Simulation summary

crystal  case  method  remark  Hf 4f7/2 binding energy (referenced to the vacuum level of the adsorbate-free surface, calibrated to one measured line) [eV]
am-HfO₂ with a surface F concentration of 6.7 at./nm²  surface Hf atom (bonded to 3 O and 3 F, and to O of the adsorbate; 2.7 Å below the adsorbate-free surface's top heavy atom) beside intact adsorbed H2O, 0.84 nm⁻² coverage  r2SCAN ΔSCF on r2SCAN+rVV10 geometries  its lab check passed, but had no case like this; one small patch, and a learned potential made the glass; the surface is metastable, as it has a lower form; its calibration, in a metal, may not carry over; a bond of the surface opens; less sure for a transition metal in a compound  22.61